We ran r2SCAN+rVV10 on a BaPt<sub>2</sub>(0001) slab in No. 191 and found that its work function Φ is 1.64 eV. When a L12 TiRh<sub>3</sub>(111) slab is calculated with r2SCAN, the work function Φ is 4.64 eV. When the (100) surface of rock-salt YS in Fm-3m is calculated with PBE, the work function Φ is 2.42 eV. We ran r2SCAN on a CsCl-type ThBi(211) slab and found that its work function Φ is 3.53 eV. When a CaYPt<sub>2</sub>(111) slab in No. 225 is calculated with r2SCAN, the work function Φ is 2.70 eV. We ran r2SCAN on a TiRhAs(101) slab in No. 62 and found that its work function Φ is 3.93 eV. When an AlB2-type ThAl<sub>2</sub>(10-12) slab is calculated with r2SCAN+rVV10, the work function Φ is 3.63 eV. When a tetragonal diplatinum silicide(101) slab is calculated with r2SCAN+rVV10, the work function Φ is 5.01 eV. Experimentally, Pt2Si (I4/mmm) has a work function of 5.6 eV (approximate mid-value of reported values). We ran r2SCAN on a BaV<sub>2</sub>As<sub>2</sub>(001) slab in No. 139 and found that its work function Φ is 1.33 eV. When the (131) surface of PrNiH3 in Cmcm is calculated with r2SCAN, the work function Φ is 2.98 eV. When a Na<sub>2</sub>Y<sub>8</sub>Au<sub>9</sub>(001) slab in No. 139 is calculated with r2SCAN+rVV10, the work function Φ is 2.66 eV. When a FeBe<sub>3</sub>(111) slab in No. 221 is calculated with PBE, the work function Φ is 5.12 eV.